Calculated properties

(101) surface of α-cristobalite SiO$_{2}$ with 4.9 Q³ silanols per nm², reaction O-H* + ZrBr4 → O-ZrBr3* + HBr (first ligand exchange), 1.63 nm² cell | r2SCAN+rVV10 | product bond length r(Zr–O) for the newly formed bond 1.92 Å